* AlN in F-43m, Ge on N's site at the intrinsic stacking fault on (111), charge -1: r2SCAN (VASP) Bader charge on Ge at the site closest to the fault plane -2.7 e, minimum Ge–Al separation for the site nearest the fault plane 2.192 angstrom, off-center displacement of Ge at the site closest to the fault plane 0.01 angstrom, Bader charge on Ge in the bulk-like region far from the fault -2.6 e, smallest germanium–aluminum separation well away from the fault 2.193 angstrom, off-center displacement of Ge far from the fault 0.01 angstrom
* BN in F-43m, C on B's site next to C on B's site, charge +1, spin 1/2, about Cs symmetry, nucleus: C with 3 N at 1.45 Å, part of the defect and with the most spin: r2SCAN on HSE06 geometries (remark: in a test radical the isotropic part was over 25% off the all-electron value) carbon-13 contact hyperfine coupling 258 MHz, anisotropic ¹³C HFC A_aniso (A∥ = A_iso + 2A_aniso) 81.7 MHz